{"compound": "HI adsorbed on hydroxylated monoclinic HfO2(-111) with 2.3 × 10¹⁴ terminal and 2.3 × 10¹⁴ bridging OH per cm²", "system": "coverage 0.76 per nm², reacted: split into I (on Hf) and H (on O), 1 I-H bond opened", "method": "ωB97M-V//r2SCAN+rVV10", "remark": "not checked against measurements; other products may be lower", "reactive adsorption energy from the gas (negative if exothermic) [eV]": -1.68}
{"compound": "Mo(110)-(2×1)-O (θ = 1/2, 3-fold hollow sites)", "system": "surface Mo atom (bonded to 2 O and 10 Mo, and to C of the adsorbate; 1.1 Å below the adsorbate-free surface's top heavy atom) beside intact adsorbed (benzene)(1,3-cyclohexadiene)ruthenium, at a coverage of 0.89/nm²", "method": "r2SCAN+rVV10", "remark": "partly dissociated, with a bond stretched by over 18%; at best metastable, as a reacted form is lower", "minimum bond distance r_min(Mo–O) [Å]": 2.05, "largest bonded Mo–O distance [Å]": 2.11, "shortest Mo-Mo bond distance [Å]": 2.56, "longest Mo–Mo bond [Å]": 3.19, "r(Mo_surf–C_ads) [Å]": 2.57}
{"compound": "OH-terminated α-quartz SiO2(0001) with 9.7 OH nm⁻² as geminal silanols", "system": "N atom (in C3H10N, which has no bond to the surface; bonded to 2 H and 2 C; donating 2 H bonds to O) of reacted HNEtMe (turned into C3H10N (with H from the slab, with no bond to the surface)), at a coverage of 0.70/nm²", "method": "PBEsol ΔSCF on r2SCAN+rVV10 geometries", "remark": "not checked against measurements; other products may be lower", "core-level N 1s binding-energy shift (relative to N bonded to H and 2 C in gaseous HNEtMe) [eV]": 1.94}
{"compound": "the gas-phase dissociative ionization e⁻ + TiF(OH)2 → Ti(OH)2 + F⁺ + 2 e⁻", "method": "PBE0-D3(BJ)//ωB97X-D3(BJ)", "remark": "not checked against measurements", "0 K thermochemical limit for the reaction [eV]": 23.67}
{"compound": "gas-phase dissociation TiF4(PMe3) → TiF4 + PMe3", "method": "B2GP-PLYP-D3(BJ)//ωB97X-D3(BJ)", "remark": "not checked against measurements", "dissociation energy at 0 K [eV]": 0.75}
{"compound": "bare TiSi2(001) in the C54 phase", "system": "reaction MoO2Cl2 → MoO2Cl* + Cl* at a full inhibitor layer of butanethiol (bound by BuSH → C4H9S* + H*; 5.1 per nm²), less one molecule per cell,, cell footprint 1.57 nm², gas pressure set to 10 Pa", "method": "transition-state theory on optB88-vdW//r2SCAN+rVV10", "remark": "not checked against measurements; from a constrained structure, not a true saddle; other bonds change too; the slab has a lower form; with estimated vibrations", "common logarithm of the rate coefficient for the reverse process (per second) at 400 °C": 11.3}
{"compound": "ZnO (zinc(II) oxide)", "method": "rev-vdW-DF2", "remark": "has imaginary modes", "phonon cutoff frequency ν_max, excluding LO–TO splitting [cm^-1]": 547, "zero-point vibrational energy [eV per atom]": 0.056, "vibrational entropy S_vib(298 K), per mol f.u. [J/(mol K)]": 46.2}
{"compound": "Ge", "space_group": "Fd-3m", "system": "in tension along [211], other stresses relaxed", "method": "r2SCAN", "ρv² of the slowest elastic wave at 17.5% elongation [GPa]": 12.3}
{"compound": "cerium-doped HfO2, antipolar orthorhombic phase (Pbca), dopant concentration 6.25% of cation sites", "system": "epitaxial constraint: polar phase (001), biaxial strain +2%, orientation of lowest energy for this phase, 1 SQS, Hf30Ce2O64", "method": "PBEsol", "remark": "not checked against measurements", "calculated band gap (counting any defect levels) [eV]": 2.16}
{"compound": "isolated neutral Li–Bi atom pair", "system": "lowest electronic state found, relative to the separated-atom limit", "method": "scalar-relativistic MP2", "remark": "not checked against measurements", "interatomic potential at 0.4 Å [eV]": 813.3, "interatomic potential at 0.45 Å [eV]": 591.8, "interatomic potential at 0.5 Å [eV]": 442.0, "interatomic potential at 0.6 Å [eV]": 262.7}
{"compound": "4H-SiC", "space_group": "P63mc", "system": "P on Si's site next to a vacancy of Si, 4H polytype, charge 0, spin 3/2, on the hexagonal site of Si and the quasi-cubic site of Si, about Cs symmetry, nucleus: C with 3 Si at 1.84 Å, 3.38 Å from the atom with the most spin, mean of 2 alike", "method": "r2SCAN on HSE06 geometries", "spin density integrated over the atom's Voronoi cell [electrons]": 0.650}
{"compound": "low-density amorphous InGaZnO4 (5.53 g/cm³)", "system": "In atom (neighbours O at 2.09, 2.09, 2.12, 2.13 and 2.29 Å; nearest metal Zn at 3.00 Å), quenched structure 1, no defects", "method": "r2SCAN ΔSCF", "remark": "not checked against measurements; a learned potential made the glass", "core-electron binding energy shift ΔCEBE of In 3d from the In mean in the defect-free film [eV]": 0.17}